Calculated properties

GGA-PBEsol run on CuCsF3 (P4/mbm), (100) facet, 6.4 Å film finished: magnetization M = 0.04 μ_B/atom
r2SCAN-L run on Ga2Ni3Mn (P-3m1) finished: magnetization M = 0.68 μ_B/atom
r²SCAN run on Cu2CoSiO5 (C2/m) (remark: doubtful) finished: magnetization M = 0.56 μ_B/atom
r²SCAN run on CrPdNa2F7 (Imma) (remark: doubtful: a missing or small moment may come from starting with too little spin, or none) finished: magnetization M = 0.15 μ_B/atom
DFT-LDA run on IrCs2OCl5 (Cmcm) finished: magnetization M = 0.22 μ_B/atom
optB88-vdW run on Cu2Co (P2/m) finished: magnetization M = 0.53 μ_B/atom
DFT-LDA run on CrNaRb2F6 (Fm-3m), (110) facet, 11.9 Å film finished: magnetization M = 0.30 μ_B/atom
r²SCAN run on MoBaF6, (11-20) slab, about 11 Å thick (on the ordered crystal's own axes), with H for the outermost F finished: magnetization M = 0.25 μ_B/atom